Calculated properties

With r2SCAN+rVV10//rev-vdW-DF2, we obtain for AlH(CH3)2 coadsorbed with a pre-existing Cp adlayer (3.0 per nm²) on Al/Sc-terminated Al3Sc(111) (in-plane cell area 2.03 nm²) (remark: the same calculation in rev-vdW-DF2 missed its lab check on clean surfaces; the surface itself rearranges; an adsorbed state may be short-lived; may include a further rebuilding of the surface; the clean surface's cell may differ in width) a shift in adsorption energy vs. the clean surface (positive if weaker) of 0.43 eV. Calculations on a K substitutional on Ga in wurtzite GaN (P63mc) (in the q = -2 charge state) with DFT-r2SCAN (remark: such values missed their lab check) yield an initial-state N 1s core-level binding energy shift relative to the pristine crystal, averaged over 3 atoms at 2.4 Å from the defect center (lower value of 2 inequivalent site types at that distance) of -2.19 eV, a N 1s BE shift vs. defect-free bulk in the initial-state approximation (single atom 2.4 Å from the defect centre, higher-valued of 2 environments at this distance) of -2.05 eV and an initial-state N 1s BE shift vs. pristine bulk (one atom, 3.2 Å from defect center) of -0.55 eV. Calculations on a single Au adatom at a close-packed step of Rh(100) with r2SCAN+rVV10 (remark: the program warned about an electronic state; the slab's magnetism may be an artefact) yield an energy change for attachment to the step from the lower terrace, relative to the terrace site of -0.271 eV. Calculations on a C atom (bonded to 3 H and O) of intact adsorbed Hf(MeCp)2Me(OMe) on hydroxylated monoclinic ZrO2(-111), with 4.5 bridging OH per nm² (coverage 0.75 per nm²) with r2SCAN ΔSCF on r2SCAN+rVV10 geometries (remark: not checked against measurements) yield a core-level C 1s binding-energy shift (relative to C bonded to 3 H and O in gaseous Hf(MeCp)2Me(OMe)) of -1.00 eV, an initial-state part of the C 1s shift (relative to C bonded to 3 H and O in gaseous Hf(MeCp)2Me(OMe)) of 0.22 eV and a final-state (screening) part of the C 1s shift (relative to C bonded to 3 H and O in gaseous Hf(MeCp)2Me(OMe)) of -1.22 eV. Calculations on the intermediate in the aqueous cleavage of the Si-O bond of SiH3-OH by acid hydrolysis with H3O⁺ (3 further explicit waters, etchant at 1 mol/L, associative path; at this point: adduct) with B3LYP-D4/C-PCM yield a Si–O(leaving group) distance of 2.222 Å. With r2SCAN on HSE06 geometries, we obtain for P on In's site next to a vacancy of In in zinc-blende InP (F-43m) (charge 0, spin 1/2, about Cs symmetry, nucleus: P with 4 In at 2.56 to 2.58 Å, 4.07 Å from the atom with the most spin, mean of 2 alike) (remark: a lower, rearranged state exists; the isotropic part lacks core polarization) a ³¹P Fermi contact hyperfine constant of 39.8 MHz and a dipolar ³¹P hyperfine coupling T (A∥ = A_iso + 2T) of 15.9 MHz. Calculations on gaseous EtNH2 (name: ethylamine) with G0W0@ωB97X-D3(BJ)//ωB97X-D3(BJ) yield a vertical ionization energy from occupied level 1 (counted from the HOMO, degenerate levels as one) of 9.6 eV, a vertical ionization energy from occupied level 2 (counted from the HOMO, degenerate levels as one) of 12.6 eV, a vertical ionization energy from occupied level 3 (counted from the HOMO, degenerate levels as one) of 13.2 eV, a vertical ionization energy from occupied level 4 (counted from the HOMO, degenerate levels as one) of 14.4 eV, a vertical ionization energy from occupied level 5 (counted from the HOMO, degenerate levels as one) of 14.8 eV and a vertical ionization energy from occupied level 6 (counted from the HOMO, degenerate levels as one) of 15.4 eV. Calculations on vacancy-mediated migration of Cd in PtAl2 (Fm-3m) (on the Al sublattice, in a pair with one Al vacancy) with optB86b-vdW on r2SCAN geometries (remark: not checked against measurements) yield an impurity–vacancy binding energy (positive if attractive) of 0.14 eV. Calculations on a freestanding (100) thin film (t = 1.03 nm) of Ta2Si (I4/mcm) (10 atomic planes, top and bottom surfaces terminated by silicon) with DFT-r2SCAN yield a density of states at the Fermi level of 0.389 states/(eV atom). Calculations on Sc on Si's site next to vanadium (V, which isn't a vacancy) on Si's site in 4H-SiC (P63mc) (4H polytype, charge 0, on the Si site with 4 C at 1.88 to 1.89 Å and the Si site with 4 C at 1.89 to 1.90 Å) with DFT-r2SCAN (remark: such values missed their lab check) yield an initial-state Si 2p BE shift vs. pristine bulk (one atom, 3.8 Å from defect center) of 0.28 eV, an initial-state Si 2p core-level shift (CLS) in binding energy vs. pristine bulk, mean over 2 atoms 4.0 Å from the defect centre of 0.18 eV, an initial-state Si 2p BE shift vs. pristine bulk (one atom, 4.2 Å from defect center) of -0.20 eV and an initial-state Si 2p core-level shift (CLS) in binding energy vs. pristine bulk, mean over 2 atoms 4.4 Å from the defect centre of 0.18 eV. With DFT-r2SCAN, we obtain for a complex of a Ti substitutional on Hf and a N substitutional on O in o-HfO2 (Pca21) (charge +3, at a 3-fold site of O, C1 symmetry, local vibrational mode: the only one) (remark: the structure may be metastable in r2SCAN) a fraction of the mode's kinetic energy localized on the defect's N atom of 0.60, a mode kinetic energy fraction on O at 1.45 Å from the defect N atom (higher value of 2 such neighbors) of 0.21 and a kinetic energy distribution (KED) fraction for the more weakly contributing of 2 O atoms located 1.45 Å from the defect N of 0.16. Calculations on missing In atom with H added, near the boundary of amorphous HfO2 on amorphous In2O3 (0.8 angstroms inside the In2O3 (amorphous) from interface 1) with TASK (remark: one site in one model; the glass itself may hold the carrier; involves a charge at which the stack's own anions bond to each other; the same calculation in HSE06 missed its lab check) yield a thermodynamic transition level ε(+2/-1) relative to the valence band maximum of amorphous In2O3 of 0.39 eV and a thermodynamic transition level ε(+2/-2) relative to the valence band maximum of amorphous In2O3 of 0.39 eV. Calculations on H interstitial in amorphous In-Al-Zn-O (In:Al:Zn = 3:1:2) (averaged over all O with 2 In and 2 Zn nearest neighbours) with DFT-r2SCAN (remark: a learned potential made the glass; not checked against measurements) yield an energy relative to the mean O site, charge state +1 of -0.01 eV. With rev-vdW-DF2, we obtain for the reaction Al(CH3)(Cp)* → Al(CH3)* + (Cp)* on Al-terminated Ni2Al3(10-11) (remark: this method missed its lab check) an activation barrier relative to the adsorbed reactant of 0.20 eV. With RPBE, we obtain for a gallium adatom on platinum (111) (remark: the same calculation in r2SCAN+rVV10 missed its lab check on barriers) a lowest hopping diffusion barrier of 0.134 eV. With RPBE//rev-vdW-DF2, we obtain for the Si3H8* → SiH3SiH2SiH2* + H* step on Ni-terminated δ-Ni2Si(100), indexed with b < a < c, at an Cl precoverage of 5.7 nm⁻² (in-plane cell area 1.05 nm²) a transition-state energy relative to the gas-phase reactant of 0.45 eV and a TS energy shift, covered minus clean surface, gas-referenced of 2.64 eV. Calculations on the aqueous conversion of [Hf(C6H8N3O2)(OH)3(H2O)] (capped octahedral, singlet, ligand bound by 1 amine N, 1 carboxyl O and 1 ring N, protonated at ring N) to [Hf(C6H8N3O2)(OH)3] (octahedral, singlet, ligand bound by 1 amine N, 1 carboxyl O and 1 ring N, protonated at ring N) (balanced by liquid water; ligand, in any protonation state: L-histidinate) with LC-ωPBE-D3(BJ)/SMD//B3LYP-D4 with no outer waters (remark: not checked against measurements) yield a standard free energy change ΔG° at 25 °C of -25.3 kJ/mol. Calculations on one nitrogen atom captured by a single vacancy in Os (P63/mmc) (N neighboring 3 Os, incl. vacancy formation, μ_N from NH3 with H2 as product) with RPBE on rescaled r2SCAN geometries (remark: not checked against measurements) yield a solution energy without ZPE correction of 5.33 eV and a ZPE-corrected solution energy (ZPE from r2SCAN) of 4.92 eV. With DFT-r2SCAN, we obtain for an O interstitial in MgO (Fm-3m) (spin magnetic moments of 1 and 0 μB in charge states -1 and -2, respectively) (remark: one charge is never the lowest (negative U); one vibration describes it poorly; such values missed their lab check) a Huang-Rhys parameter for charge state -1, from the relaxed geometry of charge state -2 of 49, an effective phonon energy ħΩ in charge state -1, along the -1/-2 configuration coordinate of 38 meV, a Huang-Rhys parameter for charge state -2, from the relaxed geometry of charge state -1 of 50 and an effective phonon energy ħΩ in charge state -2, along the -1/-2 configuration coordinate of 48 meV. With CCSD(T)//ωB97X-D3(BJ), we obtain for the gas-phase dissociative ionization e⁻ + AlMe3(thf) → AlMe2(thf)⁺ + CH3 + 2 e⁻ (thf: tetrahydrofuran) (remark: not checked against measurements) a thermochemical onset at 0 K of 8.17 eV. Calculations on a Zn atom (bonded to 4 O at 1.92 to 2.11 Å) in In-Zn-O in the amorphous phase (In:Zn at. ratio 1:3) (quenched structure 5, no defects) with HSE06 on r2SCAN geometries (remark: such values missed their lab check; a learned potential made the glass) yield a ⁶⁷Zn quadrupolar coupling constant C_Q of 24.4 MHz. With HSE06 at r2SCAN's lattice, we obtain for a complex of an interstitial H atom and the Ga vacancy in CuAu-I ordered In0.5Ga0.5As (mostly random alloy modeled as a (001) monolayer superlattice of In and Ga, -2 charge state, Cs point symmetry) a H–As bond length at the defect (64-site supercell, single k-point) of 1.511 Å. With DFT-r2SCAN, we obtain for Ca_i in a-Si:H ([H] = 10 at.%) (cell average, taking the minimum-energy configuration from each cell) (remark: not checked against measurements; a learned potential made the glass) a (2+/0) defect level above the top of the valence band of 0.49 eV. Calculations on the band of the Mo-F stretch of F bonded to Mo and W (one mode per cell) at the reacting site after the step WF5* → WF4* + F* (earlier: WF6 dissociates at its bond to F) on clean Mo(110) (in-plane cell area of 1.1 nm²) with r2SCAN+rVV10 (remark: not checked against measurements; other bonds also changed, which the equation doesn't show; the product may have lower forms) yield an IR intensity per cell with the field normal to the surface of 2.6 km/mol.